We ran r2SCAN+rVV10 on TiI4 adsorbed on a full inhibitor layer of (dimethylamino)trimethylsilane (bound by SiMe3(NMe2) + H* → SiC3H9* + C2H7N; 2.8 per nm²), less one molecule per cell, on amorphous SiO2 with 4.1 OH per nm² (1.45 nm² cell) (remark: one patch of a glass that a learned potential made; the slab has a lower form) and found that its nearest-neighbour distance from the molecule's I to surface Si is 3.94 angstrom, its z(Ti, precursor) − z(top heavy atom, undisturbed layer) is 1.5 angstrom and its sum of the Bader net atomic charges over the adsorbed molecule is 0.05 e.